First-principles data

According to LDA, a (100)-oriented surface of Ba2AgSbO6 (I4/m) (11.2 Å thick film) has an electron affinity of 5.7 eV.